First-principles data

Co3Al on an amorphous Al2O3 substrate was studied in r²SCAN (remark: a learned potential made the glass), where its work function of the metal surface exposed by separating the interface equals 4.27 eV and its unrelaxed work of adhesion equals 1.63 J/m2.
Ti on an amorphous Al2O3 substrate was studied in r²SCAN (remark: a learned potential made the glass), where its work function of the metal surface exposed by separating the interface equals 3.60 eV and its unrelaxed work of adhesion equals 3.92 J/m2.
Within r²SCAN, Be3Tl on an amorphous Al2O3 substrate (remark: a learned potential made the glass) is found to have a work function of the metal surface exposed by separating the interface of 4.01 eV and an unrelaxed work of adhesion of 1.87 J/m2.
Within r²SCAN, CaNi on an amorphous Al2O3 substrate (remark: a learned potential made the glass) is found to have a work function of the metal surface exposed by separating the interface of 2.71 eV and an unrelaxed work of adhesion of 2.23 J/m2.